According to transition-state theory on r²SCAN+rVV10, the reaction Hf(NMe2)4 → C8H23HfN4* + H* (by C-H scission; Hf(NMe2)4 = tetrakis(dimethylamido)hafnium) at a full inhibitor layer of acetone (bound by acetone → C3H5O* + ½ H2; 4.7 per nm²) on bare (110) face of tungsten (1.48 nm² supercell, gas pressure 10 Pa) (remark: not checked against measurements; an unconfirmed saddle; with estimated vibrations) has a log10 of the prefactor of the reaction from the adsorbed state in s⁻¹ (250 °C) of 8.5 and a log10 of the rate constant of the reaction from the adsorbed state in s⁻¹ (250 °C) of -8.1.
At the transition-state theory on optB88-vdW//r²SCAN+rVV10 level, the reaction MoO2Cl2 → MoO2Cl2* (between the inhibitors) at a full inhibitor layer of p-toluidine (bound by toluidine → C7H8N* + ½ H2; 5.6 per nm²), less one molecule per cell, on clean (100) surface of TiN (1.78 nm² supercell, gas pressure 10 Pa) (remark: not checked against measurements; from a constrained structure, not a true saddle; the top may be a constrained point on the way into the layer; with estimated vibrations) shows a Arrhenius activation energy of the reaction from the adsorbed state (400 °C) of 1.55 eV, a log10 of the rate constant of the reaction from the adsorbed state in s⁻¹ (400 °C) of -0.7, a log10 of the reverse rate constant in s⁻¹ (400 °C) of -12.2 and a log10 of the reaction probability per collision (400 °C) of -13.3.